First-principles data

Compound & System & Method & Effective coordination number of N & Mean bond length of N [Å] \\
\hline
cubic zinc-blende GaN with 8.33% of the cations substituted by Sr and 8.33% by Si & σ = 0, single SQS configuration, Ga$_{40}$Sr$_4$Si$_4$N$_{48}$ & r2SCAN+rVV10 & 3.6 & 1.929 \\
(Sr, Ge) co-doped layered hexagonal GaN with 8.33% Sr and 8.33% Ge on the cation sites, layers held flat & σ = 0, single SQS configuration, Ga$_{40}$Sr$_4$Ge$_4$N$_{48}$ & r2SCAN+rVV10 & 3.5 & 1.968 \\
cubic zinc-blende AlN with 8.33% of the cations substituted by Li and 8.33% by P & σ = 0, single SQS configuration, Al$_{40}$Li$_4$P$_4$N$_{48}$ & r2SCAN+rVV10 & 3.6 & 1.852 \\
cubic zinc-blende AlN with 4.17% of the cations substituted by In and 4.17% by Gd & σ = 0, single SQS configuration, Al$_{44}$In$_2$Gd$_2$N$_{48}$ & r2SCAN+rVV10 & 3.9 & 1.906 \\
Be+Sn co-substituted rocksalt AlN (cation-site fractions: 16.7% Be, 16.7% Sn) & σ = 0, single SQS configuration, Al$_{32}$Be$_8$Sn$_8$N$_{48}$ & r2SCAN+rVV10 & 5.0 & 1.996 \\
rock salt AlN with B on 8.33% of the cation sites and La on 8.33% of the cation sites & stress-free, one quasi-random Al40B4La4N48 cell & r2SCAN+rVV10 & 3.9 & 1.893 \\
(Mg, Mo) co-doped layered hexagonal GaN with 6.25% Mg and 2.08% Mo on the cation sites, layers held flat & σ = 0, single SQS configuration, Ga$_{44}$Mg$_3$MoN$_{48}$ & r2SCAN+rVV10 & 3.6 & 1.950 \\
Ga+La co-substituted rocksalt AlN (cation-site fractions: 8.33% Ga, 8.33% La) & σ = 0, single SQS configuration, Al$_{40}$Ga$_4$La$_4$N$_{48}$ & r2SCAN+rVV10 & 5.2 & 2.046 \\